H-elimination step cyclo[CH₂CH₂CH₂CH₂CH₂CH₂CH₂CH]* → cyclo[CH₂CH₂CH₂CH₂CH₂CH₂CHCH]* + H* on an Rh(111) slab by optB88-vdW//rev-vdW-DF2 (remark: the same calculation in rev-vdW-DF2 missed its lab check) -> transition-state energy relative to the adsorbed reactant 0.39 eV
clean amorphous InGaZnO₄ with adsorbed HCl, coverage 0.86 per nm², reacted: split into Cl (on Zn) and H (on O), 1 Cl-H bond opened by rev-vdW-DF2//r2SCAN+rVV10 (remark: not checked against measurements; one small patch, and a learned potential made the glass; other products may be lower) -> ΔE_ads, reactive, from the gas phase (exothermic < 0) -2.28 eV
vanadium–cadmium neutral-atom pair in isolation, lowest state found, E_int/V_nn, with V_nn the nuclear repulsion energy by scalar-relativistic r2SCAN (remark: not checked against measurements; r2SCAN's free V atom has a configuration that isn't the lowest in CCSD(T)) -> screening function at an interatomic distance of 1.6 Å 0.00127, screening function at an interatomic distance of 1.8 Å 0.000647, screening function at an interatomic distance of 2 Å 0.000307, screening function at an interatomic distance of 2.2 Å 0.000105, screening function at an interatomic distance of 2.4 Å -7.65e-06, screening function at an interatomic distance of 2.6 Å -6.18e-05
MoO₂Br on Mo(321) by rev-vdW-DF2 (remark: some starts fell apart, so it may be short-lived) -> ΔZPVE on adsorption 0.02 eV, net QTAIM charge on the adsorbate -1.90 e, ΔΦ upon adsorption (1 adsorbate per 1.11 nm²) 0.17 eV, ω_max of the adsorbate (harmonic) 498 cm^-1
amorphous oxide with a metal composition of In:Ga:Zn = 3:1:2, Zn atom (bonded to 4 O; 3.43 Å from the defect) at interstitial H (charge -1; as H on metal; nearest metals In at 1.8 Å, In at 2.0 Å, In at 2.8 Å, In at 3.0 Å and In at 3.4 Å) by LAK on r2SCAN geometries (remark: such values missed their lab check; a learned potential made the glass; usually not the lowest form at this charge; includes a lasting rearrangement of the glass) -> ⁶⁷Zn quadrupolar coupling constant C_Q 13.2 MHz
reaction of Rh(CH₂CHCH₂)₃ with N₂H₄ to form Rh(CH₂CHCH₂)₂(NH₂NH) and CH₃CHCH₂ in the gas phase by transition-state theory with Eckart tunneling on r2SCAN-D4//ωB97X-D3(BJ) (remark: the same calculation in ωB97M-V missed its lab check on rates) -> common logarithm of the high-pressure limiting rate coefficient in cm³ molecule⁻¹ s⁻¹ at 100 °C -20.2, common logarithm of the high-pressure limiting rate coefficient in cm³ molecule⁻¹ s⁻¹ at 200 °C -19.2, common logarithm of the high-pressure limiting rate coefficient in cm³ molecule⁻¹ s⁻¹ at 300 °C -18.4, common logarithm of the high-pressure limiting rate coefficient in cm³ molecule⁻¹ s⁻¹ at 400 °C -17.8
moly disilicide (MoSi₂), step edge parallel to [11̄0] between (110) terraces, C11b structure, unreconstructed, one layer high, from the vicinal (1 1 -1) surface with terraces 7.8 Å wide, third lowest-energy edge termination in PBEsol at midway chemical potentials, whose least coordinated atom is Mo with 5 neighbours, with 1 fewer Si atom per period than the crystal and its terraces would have by LDA on rescaled PBEsol geometries (remark: such dipoles came out smaller than the few measured ones) -> step-induced dipole moment μ per edge repeat (μ > 0 lowers the work function) 0.478 D
amorphous HfO₂ surface with an OH density of 6.7 nm⁻², HfCl4 adsorbed on a full inhibitor layer of benzenethiol (bound by PhSH + OH* → C6H5S* + H2O; 4.2 per nm²), at a gas pressure of 10 Pa, in a 1.19 nm² simulation cell by transition-state theory on rev-vdW-DF2//r2SCAN+rVV10 (remark: not checked against measurements; one patch of a glass that a learned potential made; with estimated vibrations) -> log10 of the equilibrium fractional coverage of the molecular (non-dissociated) precursor state at 250 °C, ignoring its reactions -12.1